La₂MgMnO₆(011̄5) surface [No. 148] by r2SCAN+U -> surface energy 1.6 J m-2
La₃AgO(001) surface [No. 63] by r2SCAN+rVV10 -> surface energy 1.0 J m-2
ErFe₂Al(112̄4) surface [No. 194] by r2SCAN -> surface energy 1.7 J m-2
bcc Fe(100) surface by r2SCAN -> surface energy 2.4 J m-2 [lab value: Fe (bcc, Im-3m): mean surface energy = 2.1 J/m²]
Bi3SbS6 [P21/m], (10-2) surface by r2SCAN+rVV10 -> surface energy 0.3 J m-2
brannerite-type ZnV₂O₆(100) surface by r2SCAN -> surface energy 0.7 J m-2
WRu3 [P-6m2], (0001) surface by r2SCAN -> surface energy 2.4 J m-2
MgAl₂Te₄(211) surface [No. 82] by r2SCAN+rVV10 -> surface energy 0.6 J m-2
W₂OsB₂(221) surface [No. 58] by r2SCAN -> surface energy 2.5 J m-2
perovskite LaVO₃(001) surface [No. 62] by r2SCAN -> surface energy 1.4 J m-2
Hg2GeSe4 [I-4], (101) surface by r2SCAN+rVV10 (remark: may be polar) -> surface energy 0.5 J m-2
Mg₇NiO₈(112) surface [No. 123] by r2SCAN+U -> surface energy 3.2 J m-2
Co₅Al₆(011) surface [No. 71] by r2SCAN -> surface energy 2.2 J m-2
AgCd₂GaS₄(111̄) surface [No. 8] by r2SCAN -> surface energy 0.3 J m-2
HfNbInC [P-3m1], (10-10) surface by r2SCAN -> surface energy 1.9 J m-2
HfIr₂Zn(110) surface [No. 225] by r2SCAN -> surface energy 2.3 J m-2